Simulation summary

RPBE run on F grain boundary diffusion along the Σ9 (221)[1-10] symmetric tilt boundary in fcc Ir (remark: the same calculation in r2SCAN missed its lab check) finished: energy difference between substitutional F and the most stable state of F there = 0.00 eV, energy difference between the substitutional F–vacancy pair on Ir sites and the most stable state of F there = 0.92 eV, energy difference between interstitial F and the most stable state of F there = 1.23 eV
HSE06 ΔSCF on r²SCAN+rVV10 geometries run on clean (0001) surface of β-Si3N4, C atom (in C6H14NSi; bonded to H, N and 2 C; one of 2 alike) of reacted SiH3(NiPr2) (split into C6H14NSi (on N and Si), H (on Si) and 2 × H (on N)), 0.67 nm⁻² coverage (remark: its lab check passed, but had no case like this; the surface is metastable, as it has a lower form; other products may be lower) finished: BE(C 1s) relative to E_vac of the surface prior to adsorption (single-line experimental calibration) = 291.11 eV
RPBE + transition-state theory with a kT/h prefactor run on a Si dangling bond (backed by one Ge, one O and one Si) near the interface of SiO2 on Si0.5Ge0.5(001) strained to Si, 0.7 Å into the Si0.5Ge0.5 from interface 2, total charge 0, reaction: Si-H + H2O → Si-OH + H2 (remark: one path at one site in one model; an end point may not be fully relaxed; not checked against measurements) finished: log10(k_f/s⁻¹) with zero-point energy correction at 125 °C = -4.9, log10(k_f/s⁻¹) with zero-point energy correction at 400 °C = 2.6, zero-point-corrected log10 of the reverse reaction rate in s⁻¹ at 125 °C = -4.2, zero-point-corrected log10 of the reverse reaction rate in s⁻¹ at 400 °C = 3.0
LAK on r²SCAN geometries run on amorphous oxide with a metal composition of In:Ga:Zn = 5:1:3, O atom (bonded to 2 In and 1 Ga at 1.83 to 2.18 Å), no defects, quench #5 (remark: such values missed their lab check; a learned potential made the glass) finished: ¹⁷O quadrupolar coupling constant C_Q = 4.93 MHz
RPBE//rev-vdW-DF2 run on SiF3N(CH3)2* → SiF2N(CH3)2* + F* on the Ni/Si-terminated NiSi(010) surface (lattice parameters b < a < c) (remark: not checked against measurements) finished: ΔE_r (each adsorbed species calculated separately) = -0.98 eV
rev-vdW-DF2 run on solid Lu(diglyme)(hfac)3, molecular crystal, space group Pna21, 4 formula units per primitive cell, hypothetical packing copied from the Tb analogue (remark: this method missed its lab check on differences between like compounds; this functional's sublimation energies depend on the pseudopotentials) finished: electronic sublimation energy (no vibrational corrections) = 143.9 kJ/mol, ΔH_sub(298 K) estimated as ΔE_static − 2RT = 139.0 kJ/mol, static sublimation energy without molecular relaxation = 154.7 kJ/mol, monomer relaxation energy E(optimized) − E(crystal geometry) = -10.8 kJ/mol
DFT-r2SCAN run on Cu (copper) (space group Fm-3m), Ge_Cu-O_i pair, supercell of 108 sites, d_pair = 1.82 Å, no host neighbors in common, CN(O–Cu) = 3 finished: relaxation volume change ΔV_rel on pairing = 2.2 Å³, greatest distance moved by a host atom = 0.30 Å, partial charge on germanium from Bader analysis = 0.50 e, closest Ge-Cu contact = 2.35 Å, off-centre shift of germanium relative to its lattice site = 0.39 Å, partial charge on oxygen from Bader analysis = -1.14 e
HSE06 ΔSCF on r²SCAN geometries run on amorphous InGaZnO4 (cooled at 3 K/ps), In atom (with a share of the trapped electrons; neighbours O at 2.19, 2.19, 2.37 and 2.38 Å; nearest metal Ga at 2.64 Å; 4.89 Å from the defect) at an O vacancy holding one H (charge -1; as H on metal; the missing O was bonded to 1 In, 1 Ga and 1 Zn; nearest metals Zn at 1.7 Å, In at 2.0 Å, Ga at 2.6 Å, Ga at 3.4 Å and Ga at 3.6 Å) (remark: not checked against measurements; a learned potential made the glass; metals trap two of the electrons, and in HSE06 such forms are almost never as stable as charge +1; without the cell's charged background, about 0.2 eV higher per unit of positive charge) finished: core-electron binding energy shift ΔCEBE of In 3d from the In mean in the defect-free film = -0.31 eV
RPBE//rev-vdW-DF2 run on the reaction Zr(CH3)2* → Zr(CH2)(CH3)* + H* on Al-terminated D023-ZrAl3(110) (remark: the barrier may be too low, as DFT didn't follow the whole path) finished: forward barrier E_a,fwd, referenced to the adsorbed reactant = 0.97 eV
one-shot HSE06 on r²SCAN+rVV10 orbitals and geometries run on substrate-free Hf0.5Zr0.5O2 film 6 cation layers thick, cut parallel to the (101) plane of the tetragonal P42/nmc crystal, indexed on a 3.6 × 3.6 × 5.2 Å cell, Hf and Zr in alternate planes, with 2 H2O taken up on each face, doped with 2 Y for Hf and 1 O vacancy per 45 Å² cell, dopants in the outermost cation layer at the face with the higher vacuum level before doping (remark: the same calculation in r2SCAN+rVV10 missed its lab check) finished: energy of segregation from the film centre (negative if exothermic) = -0.315 eV per Y
DFT-r2SCAN run on diffusion of chlorine along a Σ7 (321)[-111] symmetrical tilt grain boundary in face-centered cubic rhodium (remark: this method missed its lab check) finished: energy difference between substitutional Cl and the most stable state of Cl there = 0.00 eV, energy difference between the substitutional Cl–vacancy pair on Rh sites and the most stable state of Cl there = 0.14 eV, ΔE_int for Cl (interstitial or interstitialcy, relative to the most stable Cl state there) = 1.40 eV
r²SCAN+rVV10 run on short-circuited Pt(111)/wurtzite AlN(0001)/Pt(111) capacitor, 8 cation planes thick, fcc Pt strained to fit the film, abrupt single-domain model, with 1/3 N removed and 1/3 O added for each outermost cation at its top interface, polarized toward the top interface, planes counted from the interface that the polarization points away from (remark: not checked against measurements; an electrode reconstructed) finished: LDOS at E_F (cation plane 7) = 0.0023 per eV per cation, LDOS at E_F (cation plane 8) = 0.012 per eV per cation
ωB97M-V//r²SCAN+rVV10 run on SiH3(NMe2) adsorbed on α-cristobalite SiO2(101) with 4.9 OCH3 per nm², molecularly adsorbed at 0.61 per nm² (remark: not checked against measurements; at best metastable, as a reacted form is lower in r2SCAN+rVV10) finished: adsorption energy, negative when adsorption is favourable = -0.49 eV
PBEsol on rescaled r²SCAN geometries run on Ru (ruthenium metal) (space group P63/mmc), (0001) cleavage with W replacing Ru atoms at the fracture plane, tungsten sheet concentration 3.95/nm², equivalent to 1 in every 4 primitive planar cells, neutral supercell, split at an interlayer distance of 2.13 Å (remark: not checked against measurements) finished: change in unrelaxed cleavage energy per W atom with respect to the pristine crystal = 0.16 eV, critical stress σ_c for rigid cleavage, estimated at the r²SCAN peak-stress opening = 42.9 GPa, estimated change in peak cohesive stress (σ_max − σ_max,pure)/σ_max,pure at the r2SCAN peak-traction opening = 1.9 %
ωB97M-V/SMD//B3LYP-D4 run on reaction of the silicon oxynitride model cluster Si(NH2)(OH)2-OSiH3 with H3PO4 and H3O⁺ in water to break the Si–O bond, 3 additional explicit water molecules, 1 M preassociated etchant, alternative associative pathway, not the lowest path found (remark: this method missed its lab check) finished: Gibbs energy of activation at 25 °C taken as the largest increase from the reactants or any preceding minimum = 56.5 kJ/mol
r²SCAN+rVV10 run on GaMe3 adsorbed on GaAs(110), with one OH on each top Ga and one H on each top As, molecularly adsorbed at 0.74 per nm² (remark: the surface is metastable, as it has a lower form; at best metastable, as a reacted form is lower in r2SCAN+rVV10) finished: surface preparation energy (distortion to the adsorption geometry) = 0.17 eV, adsorbate distortion energy = 0.21 eV, adsorbate-slab interaction energy, excluding deformation energies = -1.48 eV, E_ads,nl (nonlocal dispersion part of the adsorption energy) = -0.32 eV
B3LYP-D4/C-PCM run on the aqueous cleavage of the Si-Si bond of SiH2F-SiH3 (a cluster model of silicon) by OH⁻ with N(CH3)4⁺, 3 further explicit waters, etchant at 1 mol/L, its parts already together, associative path (remark: this method missed its lab check; rough, as its top isn't a saddle) finished: ΔG(lower → upper point) at T = 25 °C using the barrier-determining pair from ωB97M-V = 27.7 kJ/mol
HISS run on MgO (magnesia) (space group Fm-3m), Cd at the Mg position (Cd_Mg), net magnetization 1 μB (q = +1), 0 μB (q = 0) (remark: such values missed their lab check) finished: Franck–Condon energy E_FC in final charge state +1, from the ground-state geometry of initial charge state 0 = 0.88 eV, S (q = +1, from the q = 0 geometry) = 12, ħω_eff, charge state q = +1, along the +1/0 configuration coordinate = 62 meV, Franck–Condon energy E_FC in final charge state 0, from the ground-state geometry of initial charge state +1 = 1.01 eV, S (q = 0, from the q = +1 geometry) = 13, ħω_eff, charge state q = 0, along the +1/0 configuration coordinate = 69 meV
LAK on r²SCAN geometries run on amorphous In-Zn-O with In:Zn = 1:5, Zn atom (bonded to 4 O; 3.52 Å from the defect) at an O vacancy holding one H (charge -1; as H on metal; the missing O was bonded to 2 In and 1 Zn; nearest metals In at 1.7 Å, Zn at 1.8 Å, In at 2.6 Å, Zn at 2.8 Å and In at 3.0 Å) (remark: such values missed their lab check; a learned potential made the glass; it may ionize in a larger cell; metals trap two of the electrons, and in HSE06 such forms are almost never as stable as charge +1) finished: ⁶⁷Zn quadrupolar coupling constant C_Q = 25.6 MHz
r²SCAN on HSE06 geometries run on 4H-silicon carbide, complex of Mg at the Si position and As at the Si position (Mg_Si–As_Si), 4H polytype, charge 0, spin 1/2, on the quasi-cubic site of Si and the quasi-cubic site of Si, about C1 symmetry, nucleus: C with 4 Si at 1.88 to 1.90 Å, 2.87 Å from the atom with the most spin, the higher in isotropic coupling's size of 2 such (remark: in a test radical the isotropic part was over 25% off the all-electron value) finished: carbon-13 contact hyperfine coupling = 19.2 MHz, anisotropic ¹³C HFC A_aniso (A∥ = A_iso + 2A_aniso) = 6.72 MHz
PBEsol on rescaled r²SCAN geometries run on Mo2C (dimolybdenum carbide) (space group Pbcn), diffusion of interstitial F (remark: not checked against measurements) finished: diffusion barrier along [001] without ZPE correction = 0.33 eV, energy barrier for [001] diffusion with zero-point vibrational energy from r2SCAN = 0.33 eV
harmonic transition-state theory on r²SCAN+rVV10//rev-vdW-DF2 run on MoOCl4* → MoOCl3* + Cl* on Mo(321) precovered with 7.2 CH3/nm², cell cross-section 1.11 nm^2 (remark: the same calculation in rev-vdW-DF2 missed its lab check on clean surfaces' barriers; the saddle has no imaginary mode on a rigid slab; the layer rearranges into a higher form than its reference, and a lower one may exist; the search may have missed a lower arrangement of the layer; any barrier to entering the layer is left out; may be too fast, as any rise to the separated fragments isn't counted) finished: log10 of the unblocked reaction probability per gas-surface encounter at 300 °C (no blocking by the layer) = 0.0
TASK on r²SCAN+rVV10 geometries run on hexagonal 2H-MoS2 (P63/mmc) with Mo sites 4.17% occupied by Ta (7.7×10²⁰ dopants/cm³), bulk layered material, ordered neutral dopants, lattice constants fixed at pristine r2SCAN+rVV10 values, SOC neglected (remark: not checked against measurements) finished: energy of the conduction valley at K relative to the valley between Γ and K (undoped host) = -0.072 eV, change on doping in the energy of the conduction valley at K relative to the valley between Γ and K = 0.033 eV
DFT-r2SCAN run on rhombohedral LaAlO3 (space group R-3c), Ag migration by the interstitial mechanism, path: the lowest for long-range travel, charge +2 (remark: rough, as the host's stress is far from linear; depends on the cell's size; not checked against measurements) finished: volume of migration, defined as +∂E_m/∂p = 4.9 Å³
DFT-HSE06 run on monoclinic hafnium dioxide, complex of W at the Hf position and Mg at the Hf position (W_Hf–Mg_Hf), charge +1, spin 1/2, about C1 symmetry, nucleus: Hf with 7 O at 2.04 to 2.24 Å, 2.24 Å from the atom with the most spin (remark: this charge is never the stable one; the isotropic part lacks core polarization) finished: ¹⁷⁷Hf isotropic hyperfine parameter a_iso = -14.6 MHz, ¹⁷⁷Hf dipolar HFC A_dip (A∥ = A_iso + 2A_dip) = -0.68 MHz
DD-r²SCAN run on hexagonal gallium(III) nitride, complex of Si at the Ga position and Ca at the Ga position (Si_Ga–Ca_Ga), lowest-energy configuration for each charge state (remark: not checked against measurements) finished: lowest eigenvalue of the elastic dipole tensor in charge state 0 (positive for lattice expansion) = 3.1 eV, second-largest principal component of the elastic dipole tensor for charge state 0 (positive if the defect expands the lattice) = 6.9 eV, elastic dipole tensor, max. principal value (q = 0, > 0 for expansion) = 11.1 eV
RPBE run on diffusion of the pair of substitutional P and a vacancy on Si sites along the (211) twin boundary in C11b WSi2 (remark: not checked against measurements) finished: migration barrier along [1-20] = 1.20 eV, migration barrier along [21-5] = 1.33 eV, lowest-direction migration energy relative to bulk = 0.31 eV
DD-PBE0 on HSE06 geometries run on hexagonal La2O3 (space group P-3m1), Zr on La's site next to a vacancy of O, charge -2, spin 3/2, on the O site with 4 La at a mean 2.39 Å, about C3v symmetry finished: sum of La atomic spin populations = 1.74 electrons, sum of O atomic spin populations = 0.93 electrons, sum of Zr atomic spin populations = 0.33 electrons
DFT-r2SCAN run on C (space group Fd-3m), Cl on C's site, net spin 3 μB at charge 0 and 2 μB at charge -1 (remark: the spin is unsure) finished: mass-weighted lattice relaxation ΔQ between the 0 and -1 charge states = 1.05 amu^½ Å, maximum ionic displacement between the 0 and -1 charge states = 0.13 Å
PBE0-D3(BJ)//ωB97X-D3(BJ) run on pre-reaction complex of the gas-phase protolysis Ta(CH3O)2F3 + CH3OH → Ta(CH3O)3F2 + HF, 2S+1 = 1 (remark: not checked against measurements) finished: enthalpy minus the summed enthalpies of the isolated reactants, all at 298 K = -81.7 kJ/mol
r²SCAN+rVV10 run on o-Hf0.5Zr0.5O2 (Pbcn), in-plane lattice fixed to the polar phase's (011) plane at +3% biaxial strain, most stable orientation of this phase, one Hf16Zr16O64 special quasirandom structure finished: average volume per cation = 36.97 Å³, average biaxial film stress σ_f (compressive negative) = 0.8 GPa
DFT-HSE06 run on O vacancy with added F near the amorphous La2O3/amorphous SiO2 interface, at a depth of 2.4 Å in amorphous La2O3 from interface 1 (remark: one site in one model; includes a wider rearrangement of the stack; not checked against measurements) finished: F binding energy at fixed charge state q = -1 (free-atom reference, positive = bound) = 6.66 eV